Compound & Space group & Functional & Calculated band gap Eg [eV] \\
\hline
C4H6O4Zn & #14 & HSE06 & 6.9 \\
BaYZn3GaO7 & #186 & GW (G0W0@r²SCAN) & 4.7 \\
Ba7La & #225 & r²SCAN & 0.0 \\
C9H4S4 & #15 & HSE06 & 2.7 \\
CsKCa2Sb2 & P4mm & HSE06 & 2.1 \\
Zr3Se4 & #176 & HSE06 & 0.0 \\
BaCa2ZnS4 & Cmcm & HSE06 & 3.0 \\
OsOF3 & #63 & r²SCAN+rVV10 & 0.9 \\